DFT results

Bi6Te6SeS2, sheet by PBEsol (remark: doubtful: the cell and its end members may not have kept one structure) => alloy formation energy referenced to the corresponding Bi2Te2Se and Bi2Te2S sheets 2.348 meV/atom
rhombohedral ordered ZnSe0.2Te0.8 (11-20) surface in R3m, 6.4 Å film by WC => theoretical Eg (direct) 2.030 eV
monoclinic TaSnSe4 in P2/m, free-standing 2D crystal, 1 layer by rev-vdW-DF2 => E_vac − EF 5.6 eV
orthorhombic NbWMo2 (010) surface in Cmm2, 9.1 Å film by LDA (remark: doubtful: it includes the strain energy of another functional's geometry) => surface formation energy 3.2 J m⁻²